DFT results

PBE gives Fe3Co2Pt in P-3m1 a volume of 12.5 Å³/atom.

PBE predicts that Ba2SrSn3O9 in P-3m1 has a density of 6.616 g/cm³, a mean distance to the nearest neighbour of 2.249 Å, a lattice constant a of 5.890 Å, a lattice constant c of 7.205 Å and a mean distance from the Sn site to its 3 nearest neighbours of 2.080 Å.

r²SCAN+D3(BJ) predicts that LiBiI4 in Imma (+1% biaxial strain in the (001) plane) has a theoretical smallest direct gap of 2.120 eV.

LDA gives a two-dimensional structure of indium monotelluride (+1% biaxial strain in its plane) an energy relative to the unstrained cell of 1.514 meV/atom and a mean in-plane stress, positive in tension of 0.607 N/m.

PBEsol gives ordered In0.2Al0.8P in R3m a lowest optical phonon at the zone centre (negative if imaginary) of 52.04 cm⁻¹, a mean electronic relative permittivity of 8.751 and a long-wavelength refractive index (mean over directions) of 2.958.

HSE06@PBE gives SnCdSeTe in R3m (remark: doubtful: the step to a band edge, which was taken from another method's bands, may not hold here) a theoretical band gap of 0.50 eV.

PBE+U gives Mg2FeOF4 in Cmcm a lattice constant a of 3.840 Å, a lattice constant b of 10.10 Å and a lattice constant c of 10.41 Å.

Measurements on unstrained NbAl3 (phase not stated) find a band gap of 0 eV (metallic, no gap). MS2 gives D022 niobium trialuminide in I4/mmm (+0.75% biaxial strain in the (001) plane) a theoretical band gap of 0.00 eV.

SevenNet-0 (machine-learned potential) predicts that ordered Sc0.5In0.5N in C2 has a shear modulus (Hill average) of 83.70 GPa, a Young's modulus (Hill average) of 216.2 GPa, a highest zone-centre vibration of the computed cell of 557.3 cm⁻¹ and an energy relative to the C2/m order of 1.325 meV/atom.

PET-MAD-S 1.6 (machine-learned potential) gives titanium dioxide in P42/nmc (remark: doubtful: the cell is unstable against strain in DFT) an elastic constant C11 of 258.7 GPa, an elastic constant C12 of 342.6 GPa, an elastic constant C13 of 67.55 GPa, an elastic constant C33 of 175.9 GPa and an elastic constant C44 of -138.0 GPa.

LDA predicts that ordered In0.5Al0.5As0.5Sb0.5 in Pmm2 (remark: doubtful: it includes the strain energy of another functional's geometry) has a formation energy of -0.20 eV/atom.

PBE predicts that CdZnSi in P-6m2 (at 8 GPa) has a lattice constant a of 4.137 Å, a lattice constant c of 10.52 Å, a density of 6.576 g/cm³ and a mean distance to the nearest neighbour of 2.558 Å.

GLLB-SC predicts that ordered Ge0.75Si0.25O2 in C2/m has a theoretical band gap of 3.85 eV.

PBEsol predicts that PtNi4Zn5 in C2/m has a volume of 12.1 Å³/atom.

PBEsol predicts that BVC2 in P3m1 has a density of states within about 0.2 eV of the Fermi level of 0.463 states/eV per atom.

PW91 gives Ba2ZrSnO6 in Fm-3m a formation energy of -2.96 eV/atom.

PBE gives Pb2ZrTiO6 in Amm2 (remark: doubtful: it includes the strain energy of another functional's geometry) a formation energy of -2.35 eV/atom.

PBEsol gives wurtzite gallium phosphide in P63mc a lowest optical phonon at the zone centre (negative if imaginary) of 73.32 cm⁻¹.

PBE gives ordered BaZr0.5Ti0.5O3 in Amm2 (-1% uniaxial strain along [100]) a lattice constant a of 8.086 Å, a lattice constant b of 5.952 Å, a lattice constant c of 6.000 Å, a density of 5.862 g/cm³, a mean distance to the nearest neighbour of 2.139 Å and a shortest distance from Ti to its first shell of neighbours of 1.840 Å.

revPBE+D3(BJ) gives GaAl2As3 in P3m1 a mean electron effective mass of 0.09 m_e.

PBEsol gives Ga3PSb2 in P3m1 a volume of 25.7 Å³/atom.

LDA predicts that ordered WSe0.5Te1.5 in P-3m1 has a hole mass (harmonic mean over directions) of 0.673 m_e.

PBE predicts that VTiC2 in P-6m2 has a volume of 11.3 Å³/atom.

LDA predicts that OsGe in P213 has a formation energy of 0.07 eV/atom.